Task: estimate the r2SCAN+rVV10 result for Au₂P₂Se₆ (space group C2/m, no. 12).
Answer: V_zz at the Au nucleus 12.9 ×10²¹ V/m², gold electric field gradient (EFG) asymmetry parameter 0.11, magnitude of e²qQ/h at the Au site 170 MHz and highest NQR transition frequency for Au 85.2 MHz

Task: estimate the r²SCAN result for RhCoLa₃ (space group P2₁/m, no. 11).
Answer: V_zz at the Co nucleus -3.57 ×10²¹ V/m², cobalt electric field gradient (EFG) asymmetry parameter 0.02, magnitude of e²qQ/h at the Co site 36.2 MHz, highest NQR transition frequency for Co 7.76 MHz, V_zz at the Rh nucleus -8.38 ×10²¹ V/m² and rhodium electric field gradient (EFG) asymmetry parameter 0.42

Task: estimate the r2SCAN+rVV10 result for La₂SrSb₂ (space group P4/mbm, no. 127).
Answer: V_zz at the Sr nucleus 0.91 ×10²¹ V/m², strontium electric field gradient (EFG) asymmetry parameter 0.76, magnitude of e²qQ/h at the Sr site 6.73 MHz, highest NQR transition frequency for Sr 1.07 MHz and lanthanum electric field gradient (EFG) asymmetry parameter 0.59

Task: estimate the r²SCAN result for In₅AuY₆ (space group Cmmm, no. 65).
Answer: V_zz at the Au nucleus 2.12 ×10²¹ V/m², gold electric field gradient (EFG) asymmetry parameter 0.91, magnitude of e²qQ/h at the Au site 28.1 MHz and highest NQR transition frequency for Au 15.8 MHz

Task: estimate the r²SCAN result for La2IrGe3 (space group P6/mmm).
Answer: V_zz at the Ir nucleus 31.8 ×10²¹ V/m², iridium electric field gradient (EFG) asymmetry parameter 0.00, magnitude of e²qQ/h at the Ir site 628 MHz, highest NQR transition frequency for Ir 314 MHz and germanium electric field gradient (EFG) asymmetry parameter 0.00

Task: estimate the r²SCAN result for GaYLaGe (space group Amm2, no. 38).
Answer: V_zz at the Ga nucleus -5.65 ×10²¹ V/m², gallium electric field gradient (EFG) asymmetry parameter 0.81, magnitude of e²qQ/h at the Ga site 23.4 MHz, highest NQR transition frequency for Ga 12.9 MHz, V_zz at the Ge nucleus 4.91 ×10²¹ V/m² and germanium electric field gradient (EFG) asymmetry parameter 0.95

Task: estimate the r²SCAN result for Al₄IrFeY₂ (space group Amm2, no. 38).
Answer: V_zz at the Ir nucleus 5.49 ×10²¹ V/m², iridium electric field gradient (EFG) asymmetry parameter 0.49, magnitude of e²qQ/h at the Ir site 108 MHz and highest NQR transition frequency for Ir 56.3 MHz

Q: What does r²SCAN give for GaInAuCa (space group Cmc2₁, no. 36)?
A: The V_zz at the Au nucleus is -8.29 ×10²¹ V/m² and the gold electric field gradient (EFG) asymmetry parameter is 0.36.

Q: What does r²SCAN give for IrNi₄Ti (space group C2/m, no. 12)?
A: The V_zz at the Ir nucleus is 10.4 ×10²¹ V/m² and the iridium electric field gradient (EFG) asymmetry parameter is 0.41.

Q: What does r²SCAN give for SnAuYS₃ (space group Pnma, no. 62)?
A: The V_zz at the Au nucleus is -43.9 ×10²¹ V/m², the gold electric field gradient (EFG) asymmetry parameter is 0.08, the magnitude of e²qQ/h at the Au site is 581 MHz and the highest NQR transition frequency for Au is 291 MHz.

Q: What does r²SCAN give for Cu₃IrCa₂ (space group R3̄m, no. 166)?
A: The V_zz at the Ir nucleus is -30.7 ×10²¹ V/m² and the iridium electric field gradient (EFG) asymmetry parameter is 0.00.

Q: What does r²SCAN give for ZnPt₄Y (space group F4̄3m, no. 216)?
A: The V_zz at the Pt nucleus is -27.4 ×10²¹ V/m² and the platinum electric field gradient (EFG) asymmetry parameter is 0.00.

Task: estimate the r²SCAN result for AuCuS (space group Cmcm, no. 63).
Answer: V_zz at the Au nucleus -42.1 ×10²¹ V/m² and gold electric field gradient (EFG) asymmetry parameter 0.12

Task: estimate the r²SCAN result for AuRhLa (space group Pmma, no. 51).
Answer: V_zz at the Au nucleus 29.8 ×10²¹ V/m², gold electric field gradient (EFG) asymmetry parameter 0.94, magnitude of e²qQ/h at the Au site 395 MHz and highest NQR transition frequency for Au 225 MHz

Q: What does r²SCAN give for CaScIr (space group P4/nmm)?
A: The V_zz at the Ir nucleus is 2.32 ×10²¹ V/m², the iridium electric field gradient (EFG) asymmetry parameter is 0.00, the magnitude of e²qQ/h at the Ir site is 45.7 MHz and the highest NQR transition frequency for Ir is 22.8 MHz.

Task: estimate the r²SCAN result for ordered Ba₀.₅Ca₁.₅Zn (space group C2/m, no. 12).
Answer: V_zz at the Ba nucleus -5.90 ×10²¹ V/m², barium electric field gradient (EFG) asymmetry parameter 0.51, magnitude of e²qQ/h at the Ba site 33.6 MHz and highest NQR transition frequency for Ba 17.5 MHz